Q: What does PBEsol give for Cu2SSe (P3m1) (-3% biaxial strain in the (100) plane)?
A: The calculated band gap is 0.00 eV.

Q: What does PET-OMAD-S (machine-learned potential) give for PbSiGe<sub>2</sub> (P3m1) (biaxially strained by +0.8% in the (0001) plane)?
A: The volume is 26.3 Å³/atom.